DFT results

With DFT (r2SCAN), we obtain for La$_3$Rh$_2$PdSn$_3$ (space group No. 189) a C$_{11}$ of 138 GPa, a C$_{12}$ of 68.7 GPa, a C$_{13}$ of 74.7 GPa, a C$_{33}$ of 154 GPa and a C$_{44}$ of 46.6 GPa.